- NH3 adsorbed on Ir(111) precovered with 1.2 (MeCp) per nm², 1.61 nm² cell: optB88-vdW//rev-vdW-DF2 (remark: the same calculation in rev-vdW-DF2 missed its lab check on clean surfaces; the clean surface's cell may differ in width) weakening of adsorption relative to the clean surface (positive if weaker) 0.23 eV
- Si(100)(2×1)-H, one H atop each dimer atom, etch step (*Si)2(*SiH)SiH + F2(g) → (*Si)2(*SiH)SiF + HF(g) (F2 replacing H), 1.18 nm² cell: RPBE//r²SCAN+rVV10 (remark: not checked against measurements) energy of reaction between the separated reactants and the separated products -6.25 eV, reaction energy to the adsorbed products, referenced to the separated reactants, excluding desorption -6.32 eV, E_des of the gaseous product 0.07 eV
- w-AlN, H_i, net spin 0 μB at charge +1 and 1 μB at charge 0, in a metastable form at charge +1: HISS + one-dimensional multiphonon theory with HSE06 coupling (remark: one charge is never the lowest (negative U); one vibration describes it poorly; from an extrapolated curve; other routes probably dominate; such values missed their lab check badly, and real capture can be far faster) electron trapping cross-section at 300 K, direct multiphonon mechanism, trap charge +1 before capture 6.5e-14 cm²
- gas-phase reaction Y(nPr)3 → YH(nPr)2 + propene: ωB97M(2)//PBE0-D3(BJ) (remark: not checked against measurements) ΔrH(298 K) 104.6 kJ/mol